We ran MACE-MPA-0 (machine-learned potential) on tetragonal HgCd2S2Se (I4mm, no. 107) and found that its Voigt–Reuss–Hill shear modulus is 24.76 GPa, its Young's modulus (Voigt–Reuss–Hill average) is 65.83 GPa, its elastic constant C11 is 98.42 GPa, its elastic constant C12 is 47.67 GPa, its elastic constant C13 is 48.17 GPa and its elastic constant C33 is 93.03 GPa.
When cubic AuCu (Pm-3m, no. 221) (on the lattice of PdCu) is calculated with r²SCAN, the elastic constant C44 is 115.9 GPa and the νH is 0.429.
When K2PdHg2Cl8 (C2/m) is calculated with GGA-PBEsol, the mean atomic volume is 26.3 A^3/atom.
When LaBiO2 (R-3m) is calculated with GGA-PBEsol, the electronic density of states near the Fermi level (within about 0.2 eV) is 0.149 states/eV per atom.
We ran rVV10 on C6H18B3Cl6N3Pb3 (R3c) and found that its CBM effective mass is 0.98 m0.
We ran GGA-PBEsol on MnCu4Zn5 (P4/mmm) and found that its electronic density of states near the Fermi level (within about 0.2 eV) is 0.344 states/eV per atom, its near-EF spin polarization is -11.54 %, its maximum site-projected spin moment is 2.652 μB, its spin-orbit-induced magnetic anisotropy energy (positive for an easy axis) is 0.038 meV atom⁻¹, its MAE density (easy axis if positive) is 0.489 MJ/m³ and its atomic orbital magnetic moment (most magnetic element) is 0.012 μB.
When trigonal PtPdTe3Se (P3m1, no. 156) is calculated with AM05 (remark: doubtful: it includes the strain energy of another functional's geometry), the E_form is -0.34 eV atom⁻¹.
When PbHg2SnS4 (Pmmm) is calculated with PET-MAD-S 1.6 (machine-learned potential), the B0 is 62 GPa.